Simulation summary

formula & system & method & remark & result \\
\hline
Si(111), with one F on each top Si atom & etch step (*Si)2SiF2 + HF(g) → (*Si)SiF3 + *SiH (HF breaking the Si-Si back bond; once the site has reacted with 1 F2), 1.15 nm² cell & HSE06-D3(BJ)//r2SCAN+rVV10 with a ωB97M-V cluster correction & r2SCAN+rVV10 missed its lab check on barriers; an adsorbed atom starts beneath the surface & activation energy from the adsorbed state 1.44 eV; E_TS relative to the separated reactants 1.28 eV; overall barrier height, max(E_j − E_i) for state j after state i 1.44 eV \\
amorphous SiO2 film surface with an areal OH density of 4.1/nm² & reaction tBuCOOH → O2CtBu* + H* (by O-H scission, opening one of the surface's Si-O bonds; tBuCOOH = pivalic acid), 1.45 nm² periodic slab model & r2SCAN+rVV10 & this method missed its lab check on barriers; one patch of a glass that a learned potential made; the slab has a lower form & activation barrier from the adsorbed state 1.24 eV; apparent activation energy relative to the separated reactants -0.08 eV \\